With DFT (LDA), we obtain for a neutral Zn antisite on the Cd site in ordered Zn0.5Cd0.5CO3 (space group R-3) (40-atom supercell, elemental reference states) a formation energy of -0.3 eV.

Calculations on a Sb dopant on a Sn site in ordered Au3Sn0.5Ge0.5 (space group Pmm2) (substituted fraction x = 1/4) with DFT-PBEsol yield a substitution energy of 0.5 eV.

Calculations on ordered Ta0.5Nb0.5Al3 (space group C2/m) with DFT-PBEsol yield a DOS near E_F (about ±0.2 eV) of 0.142 states/eV per atom.

Calculations on a Pt dopant on a Ni site (site 3 of 3) in CuNiS2 (space group P3m1) (substituted fraction x = 1/9) with DFT-PBE yield a DOS near E_F (about ±0.4 eV) of 0.498 states/eV per atom.

Calculations on a neutral vacancy on the S sublattice (next to 3 In) in In2GaS4 (space group P3m1) (28-atom supercell, elemental reference states) with r²SCAN+D3(BJ) yield a formation energy of 0.3 eV.

With DFT-PBEsol, we obtain for GeCSn14 (space group F-43m) an enthalpy of formation of 0.2 eV atom⁻¹.

With DFT-PBE, we obtain for a (11-20)-oriented HfMoN2 surface (space group P-6m2) (slab thickness = 7.2 Å) (remark: doubtful: it includes the strain energy of another functional's geometry) a surface energy per unit area of 1.1 J/m².

With DFT-PBEsol, we obtain for P substituting for Si (next to 4 Ge) in Si2CGe (space group Pmm2) (12.5% P) a unit-cell edge length a of 3.384 Å, a lattice parameter b of 7.098 Å, a length of lattice vector c of 9.891 Å, an average distance from the impurity site to the 4 nearest atoms of 2.315 Å and a relative change in volume per atom of -0.834 %.

Calculations on a B dopant on a C site (site 3 of 5) in SiC (space group P3m1) (20% B substitution) with PBEsol+D3 yield a calculated occupied-unoccupied gap of 0.000 eV.

Calculations on Ga2NP (space group P3m1) with optB88-vdW yield a DOS near E_F (about ±0.2 eV) of 0.087 states/eV per atom.

With DFT-PBEsol, we obtain for a nanosheet of ZnSnI4Br2 (remark: doubtful: the cell and its end members may not have kept one structure) an alloy formation energy referenced to the corresponding ZnSnBr6 and ZnSnI6 sheets of 4.386 meV/atom.

With DFT-r2SCAN, we obtain for PdAu (space group R-3m) a mean carrier speed at the Fermi energy of 5.528 10⁵ m/s.

With DFT-PBE, we obtain for a neutral Sr-on-Al antisite in SrAl2Si2 (space group P-3m1) (45-atom cell) an average outward relaxation of the first-neighbor shell around the defect of 0.265 Å and a largest host-atom relaxation distance of 0.342 Å.

Calculations on a neutral vacancy on the C sublattice (next to 3 Si and 1 Ta) in ordered Ta0.5Nb0.5SiC2 (space group P3m1) (32-atom supercell, elemental reference states) with DFT-PBE (remark: doubtful: it includes the strain energy of another functional's geometry) yield a formation energy of 1.8 eV.

With MACE-MPA-0 (machine-learned potential), we obtain for a (11-20)-oriented NaYO2 surface (space group R-3m) (slab thickness = 3.4 Å) a surface energy per unit area of 1.1 J/m².

Calculations on ordered Hf0.5Zr0.25Ti0.25O2 (space group P1) with DFT-HSE06 yield a calculated energy gap of 4.5 eV.

Calculations on a sheet of Sn2SeTe (space group C2/m) (2 layers) with rev-vdW-DF2 yield a conduction band minimum below the vacuum level of 3.8 eV.

With DFT-PBEsol, we obtain for FeCo2Ni (space group I-4m2) an enthalpy of formation of 0.0 eV atom⁻¹.

Calculations on a sheet of VSnS4 (space group P2/m) (1 layer) with PBE+D3(BJ) yield a work function Φ of 6.0 eV.

Calculations on a (100)-oriented SiO2 surface (space group Pna21) (slab thickness = 10.3 Å) with DFT-PBE yield a conduction band minimum below the vacuum level of 4.6 eV. Experimentally, SiO2 (phase not stated) has an electron affinity of 0.9 eV.

Calculations on a neutral Si vacancy (site 1 of 8) in SiGe (space group P21) (32-atom cell) with DFT-r2SCAN yield an average outward relaxation of the first-neighbor shell around the defect of -0.130 Å and a largest host-atom relaxation distance of 0.232 Å.

Calculations on ordered Al0.75Ga0.25P (space group P-43m) with MACE-MPA-0+D3(BJ) (machine-learned potential) yield an atomic volume of 20 Å³/atom.

Calculations on a (11-20)-oriented W2CO surface (space group P3m1) (slab thickness = 5.9 Å) with DFT-PBE (remark: doubtful: it includes the strain energy of another functional's geometry) yield a surface energy per unit area of 1.0 J/m².

Calculations on a nanosheet of ZrSSe (space group P-3m1) (number of layers: 2) with DFT-PBE yield a calculated energy gap of 0.6 eV. In experiments on ZrSSe (P-3m1), the band gap is 1.46 eV (single crystal, n-type, approximate).

Calculations on Ga2Al2PNSb2 (space group P2) with DFT-PBEsol yield an enthalpy of formation of -0.1 eV atom⁻¹.

With DFT (LDA), we obtain for a nanosheet of Sb2Se2Te (space group R3m) (1 ML) (remark: doubtful: it includes the strain energy of another functional's geometry) an enthalpy of formation of -0.2 eV atom⁻¹.

Calculations on a (110)-oriented Fe2CoAl surface (space group P4/mmm) (slab thickness = 5.7 Å) with DFT-PBE yield a work function Φ of 4.4 eV.

With DFT-r2SCAN, we obtain for a Mg dopant on an Al site in CuPt-ordered Ga0.5Al0.5As (substituted fraction x = 1/7) (remark: doubtful: it includes the strain energy of another functional's geometry) a substitution energy of 1.0 eV.

Calculations on the (100) surface of MnGaGe (space group P4/nmm) (9.9 Å film) with DFT (LDA) yield a calculated energy gap of 0.0 eV.

With DFT-PBE, we obtain for the (100) surface of RbGaF4 (space group I-4m2) (7.4 Å film) a conduction band minimum below the vacuum level of 3.4 eV.

With r²SCAN+SOC, we obtain for a (010)-oriented ordered Ta0.5Nb0.5P surface (space group Pc) (slab thickness = 4.7 Å) (remark: doubtful: it includes the strain energy of another functional's geometry) a surface energy per unit area of 2.1 J/m².

Calculations on a nanosheet of CdCl2 (space group R-3m) (1 ML) with HSE06@PBE yield an ionisation energy of 8.9 eV.